First-principles data

At the HSE12 level, Mn4HgSTe4 in R3m, rhombohedral (remark: not the ground state) shows a total magnetic moment per atom of 2.00 μB/atom.